Calculated properties

| formula | symmetry | theory | density of states within about 0.2 eV of the Fermi level [states/eV per atom] | mean Fermi velocity [10⁵ m/s] | spin polarisation near the Fermi level [%] | largest spin moment on one atom [μB] |
|---|---|---|---|---|---|---|
| PuGa2 | P6/mmm, no. 191 | r2SCAN | 0.924 | 2.472 | 47.11 | 5.317 |